Calculated properties

Crystal  Space group  Case  Theory  Remark  Result
Sn2Te5  C2/m  temperature: 300  Boltzmann equation in r²SCAN  -  mean fractional phonon linewidth ⟨Γ/ω⟩ at T = 300 K from r²SCAN 4.4 %; r2SCAN BTE coherent share of κ_lat at 300 K 17.78 %
Cd5Au4Rb2  Fmmm  (133) slab  r2SCAN meta-GGA  -  vacuum work function 3.29 eV
CuLiO  I4/mmm  -  r2SCAN meta-GGA  -  G-modulus 36 GPa; elastic modulus 93 GPa
Ca3N2 (calcium nitride)  P-3m1  -  r2SCAN meta-GGA  -  volume per atom 17.1 Å³/atom
CuPt-ordered GaInP2  -  -  HSE06+D3  -  high-frequency relative permittivity 8.93; lowest optical phonon frequency at Γ 66 cm⁻¹; highest zone-centre phonon wavenumber with the longitudinal-optical (LO) correction 402 cm⁻¹
Cu2SrO2  I41/amd  -  r2SCAN meta-GGA  -  ΔEf -1.52 eV atom⁻¹
BaB6 (barium hexaboride)  Pm-3m  -  r2SCAN meta-GGA  only rough, in a semimetal  ratio of the second-largest to the largest principal plasma energy 1
LiCuIn2Te4  I-4  -  r2SCAN meta-GGA  -  bulk modulus B0 36 GPa
zinc-blende GeSi  F-43m  -  r2SCAN meta-GGA  -  ΔEf 0.01 eV atom⁻¹
SnCu2Se2S  Cc  temperature: 300  r2SCAN meta-GGA  without scattering by electrons  highest principal lattice thermal conductivity (LTC) at 300 K from an r2SCAN phonon BTE calculation 6.73 W/m-K; κL (avg., isotopically pure, 300 K, r2SCAN-BTE) 6.35 W/m-K; phononic thermal conductivity κph parallel to the crystallographic a axis at 300 K from the BTE at the r2SCAN level 6.73 W/m-K; κ_lat,b (300 K, BTE, r2SCAN) 6.02 W/m-K; phonon thermal conductivity along the c axis at 300 K from r2SCAN Boltzmann transport calculations 6.27 W/m-K
GaZn2AgSe4  I-42m  -  Boltzmann equation in r²SCAN+rVV10  -  r2SCAN BTE coherent share of κ_lat at 300 K 4.16 %; κ_lat anisotropy (most conductive over least conductive direction) at T = 300 K in r2SCAN with a dispersion correction 1.1; lowest directional κL at 300 K (r2SCAN+vdW) 2.86 W/m-K; average frequency-normalised phonon broadening at 300 K from r2SCAN including dispersion interactions 2.3 %; r2SCAN BTE lattice thermal conductivity at 300 K, averaged over x, y and z 3.05 W/m-K
Hf3NaS6  P-3m1  -  G₀W₀@r²SCAN  -  band narrowing at EF from r2SCAN to G0W0 -10 %; occupied bandwidth from G₀W₀ on top of r²SCAN 0.48 eV; Z(EF) from r2SCAN-based G0W0 0.652
As2OS2  P4/nmm  -  vdW-DF-cx  -  magnetization M 0.00 μB per atom
cubic distrontium silicide  Fm-3m  temperature: 300  r2SCAN meta-GGA  -  highest principal lattice thermal conductivity (LTC) at 300 K from an r2SCAN phonon BTE calculation 6.89 W/m-K; κL (avg., isotopically pure, 300 K, r2SCAN-BTE) 6.95 W/m-K; four-phonon (4ph) share of scattering among the phonons responsible for heat transport at 300 K from the Peierls–Boltzmann equation in r2SCAN 8.7 %; thermal-conductivity-weighted median phonon mean free path at 300 K from r2SCAN BTE calculations 48.4 nm; phononic thermal conductivity κph parallel to the crystallographic a axis at 300 K from the BTE at the r2SCAN level 6.89 W/m-K; κ_lat,b (300 K, BTE, r2SCAN) 6.89 W/m-K
Al(NO3)3·6H2O  C2/c  -  a calculation of effective masses (r²SCAN on HSE06's structure, without spin-orbit coupling)  -  splitting between the lowest and next conduction bands at the conduction band minimum 0.11 eV; smallest energy separation to the next band among states near the valence band maximum 0.00 eV; abs(Ev↑ − Ev↓) 0.00 eV; energy separation to the next band at the valence band maximum 0.04 eV
K3I2Br  P-3m1  (21-32) slab  r2SCAN meta-GGA  -  specific surface energy 0.18 J/m2
Sn2TiO6  P42/mnm  -  r²SCAN+U+rVV10  -  volume per atom 11.5 Å³/atom
Pr5As4S  I4/m  -  r²SCAN, with independent particles  -  extinction coefficient κ of the film at a wavelength of 365 nm 1.56; refractive index n of the film at 365 nm 2.91
NbTe2 (niobium ditelluride)  P63mc  gap: HSE06, wavelength: 365, period: 100, width: 30, height: 150  Meep, on r²SCAN  -  365 nm extinction ratio as a wire-grid polarizer 37.9 dB; pass-axis transmittance of the wire grid at 365 nm 60 %
In7Ba2Li  P-4m2  (100) slab  r²SCAN+rVV10  -  specific surface energy 0.79 J/m2
HgBeS2  I-42d  (001) surface  r²SCAN+rVV10  -  specific surface energy 0.72 J/m2
CrP2O6  C2/c  -  r²SCAN+U  -  calculated direct gap Eg^dir 1.75 eV
CrB-type YCo  Cmcm  -  r2SCAN meta-GGA  -  bulk modulus B0 70 GPa
CoMnAs  Pnma  -  r2SCAN meta-GGA  -  ΔEf -0.29 eV atom⁻¹